Simulation summary

crystal & symmetry & method & remark & ΔH_mix relative to Ru2Te3 (R-3) and V2Te3 (R-3) [meV atom⁻¹] \\
\hline
rhombohedral Ru3Te6V & R-3 & DFT (r2SCAN) & doubtful: the cell and its end members may not have kept one structure & -18.66 \\
rhombohedral RuTe3V & R-3 & hybrid DFT (HSE06) & doubtful: the cell and its end members may not have kept one structure & 11.69 \\